First-principles data

crystal & symmetry & system & method & remark & result & experiment \\
\hline
alpha-quartz SiO2 & P3221 & C on O's site next to C on Si's site, charge +1, spin 1/2, about C1 symmetry & PBEsol on HSE06 geometries & - & total spin population on the C atoms 0.63 electrons; total spin population on the O atoms 0.34 electrons; total spin population on the Si atoms 0.02 electrons & - \\
H-terminated Si0.5Ge0.5(100)-(2×1) surface with one H per dimer atom & - & etch step (*Ge)(*GeH)(*Si)SiH + H2O(g) + H2O(g) → (*Ge)(*GeH)(*Si)Si(OH) + H2(g) + H2O(g) (H2O replacing H, with a second H2O as the proton's relay), at a site where one Si atom starts bonded to H at 1.49, Si at 2.36, Ge at 2.40, Ge at 2.45 Å, 1.22 nm² cell & rev-vdW-DF2//r²SCAN+rVV10 & r2SCAN+rVV10 missed its lab check on barriers; one random arrangement of the alloy & reaction barrier with respect to the adsorbed reactant 1.03 eV; saddle-point energy relative to the separated reactants 0.48 eV; reverse barrier from the adsorbed products 1.50 eV; overall barrier height with desorption, max(Ej − Ei) for state j after state i 1.03 eV & - \\
gas-phase dissociation AsF5⁺ (in loosely held pieces) → AsF4⁺ + F & - & - & ωB97M-V//ωB97X-D3(BJ) & not checked against measurements & ΔE of dissociation at 0 K 0.15 eV & - \\
zincblende indium monoarsenide & F-43m, cubic & Si_{As} center & r²SCAN+rVV10 with HSE06 band edges + a hydrogenic model with r²SCAN's band mass & spin-orbit coupling matters here, and is left out; this method missed its lab check & (0/1-) acceptor level above the valence band 0.02 eV; (0/1-) acceptor level below the conduction band 0.40 eV & InAs (F-43m): defect level above the valence band = 0.02 eV (for Si, acceptor); InAs (zincblende, F-43m): defect level above the valence band = 0.02 eV (for Si, shallow acceptor) \\